With r²SCAN, we obtain for tellurium impurity at the CSL Σ9 (221)[1-10] symmetric tilt boundary in fcc copper (one impurity atom per 0.77 nm²) (remark: this method missed its lab check) a segregation energy from a substitutional site in bulk Cu (negative if bound) (most stable site) of -0.57 eV.